Calculated properties

r²SCAN predicts that Sr3NTe (Pm-3m) has a calculated band gap of 0.00 eV.
r²SCAN predicts that Ba8Bi2O11 (P2_1/c) has a theoretical density of 6.59 g/cm3, an energy relative to competing phases of 48 meV atom⁻¹ and a cohesive energy of 4.91 eV atom⁻¹.